DFT results

compound	case	theory	remark	result
free pair of neutral magnesium and lead atoms	lowest electronic state found, relative to the separate atoms	scalar-relativistic Hartree-Fock	not checked against measurements	interaction energy (0.25 Å apart) 9318.3 eV; interaction energy (0.3 Å apart) 5996.8 eV; interaction energy (0.35 Å apart) 4055.1 eV; interaction energy (0.4 Å apart) 2842.6 eV; interaction energy (0.45 Å apart) 2037.0 eV; interaction energy (0.5 Å apart) 1484.8 eV
free pair of neutral neon and tellurium atoms	lowest electronic state found, relative to the separate atoms	scalar-relativistic ωB97M-V	not checked against measurements	interaction energy (3 Å apart) 0.059 eV; interaction energy (3.25 Å apart) 0.015 eV
an isolated pair of neutral S and Mn atoms	lowest electronic state found, relative to the separate atoms	scalar-relativistic PBE0	not checked against measurements	interaction energy (1.8 Å apart) -2.344 eV
free pair of neutral sulfur and cadmium atoms	lowest electronic state found, relative to the separate atoms	scalar-relativistic LDA	not checked against measurements	interaction energy (1.2 Å apart) 44.03 eV; interaction energy (1.3 Å apart) 28.06 eV; interaction energy (1.4 Å apart) 17.45 eV; interaction energy (1.5 Å apart) 10.33 eV; interaction energy (1.6 Å apart) 5.571 eV; interaction energy (1.8 Å apart) 0.425 eV
free pair of neutral iodine and bismuth atoms	lowest electronic state found, relative to the separate atoms	scalar-relativistic r2SCAN	not checked against measurements; lacks spin-orbit coupling, which matters here	interaction energy (2 Å apart) 5.946 eV; interaction energy (2.2 Å apart) 0.985 eV; interaction energy (2.4 Å apart) -1.298 eV; interaction energy (2.6 Å apart) -2.189 eV
free pair of neutral lithium and fluorine atoms	lowest electronic state found, relative to the separate atoms	scalar-relativistic r2SCAN	not checked against measurements	interaction energy (0.6 Å apart) 52.95 eV; interaction energy (0.7 Å apart) 32.84 eV; interaction energy (0.8 Å apart) 18.19 eV; interaction energy (0.9 Å apart) 8.383 eV; interaction energy (1 Å apart) 2.208 eV; interaction energy (1.1 Å apart) -1.527 eV
free pair of neutral sodium and gold atoms	lowest electronic state found, relative to the separate atoms	scalar-relativistic CCSD(T)	not checked against measurements	interaction energy (0.5 Å apart) 1305.8 eV; interaction energy (0.6 Å apart) 725.0 eV; interaction energy (0.7 Å apart) 428.1 eV; interaction energy (0.8 Å apart) 263.2 eV; interaction energy (0.9 Å apart) 166.4 eV; interaction energy (1 Å apart) 107.2 eV
an isolated pair of neutral Cl and Ca atoms	lowest electronic state found, relative to the separate atoms	scalar-relativistic ωB97M-V	not checked against measurements	interaction energy (1.6 Å apart) 6.724 eV; interaction energy (1.8 Å apart) 0.471 eV; interaction energy (2 Å apart) -2.571 eV
free pair of neutral hydrogen and potassium atoms	lowest electronic state found, relative to the separate atoms	scalar-relativistic LDA	not checked against measurements	interaction energy (0.6 Å apart) 42.05 eV; interaction energy (0.7 Å apart) 26.16 eV; interaction energy (0.8 Å apart) 17.10 eV; interaction energy (0.9 Å apart) 11.54 eV; interaction energy (1 Å apart) 7.736 eV; interaction energy (1.1 Å apart) 5.095 eV
free pair of neutral fluorine and hafnium atoms	lowest electronic state found, relative to the separate atoms	scalar-relativistic CCSD(T)	not checked against measurements	interaction energy (0.2 Å apart) 10146.7 eV; interaction energy (0.25 Å apart) 6204.8 eV; interaction energy (0.3 Å apart) 4016.2 eV; interaction energy (0.35 Å apart) 2667.5 eV; interaction energy (0.4 Å apart) 1828.6 eV; interaction energy (0.45 Å apart) 1294.0 eV
free pair of neutral technetium and tin atoms	lowest electronic state found, relative to the separate atoms	scalar-relativistic MP2	not checked against measurements; less sure, as one determinant describes the pair poorly	interaction energy (1.4 Å apart) 44.64 eV; interaction energy (2 Å apart) 0.999 eV
free pair of neutral magnesium and xenon atoms	lowest electronic state found, relative to the separate atoms	scalar-relativistic MP2	not checked against measurements	interaction energy (0.2 Å apart) 11287.4 eV; interaction energy (0.25 Å apart) 6969.5 eV; interaction energy (0.3 Å apart) 4646.9 eV; interaction energy (0.35 Å apart) 3234.5 eV; interaction energy (0.4 Å apart) 2290.4 eV; interaction energy (0.45 Å apart) 1661.3 eV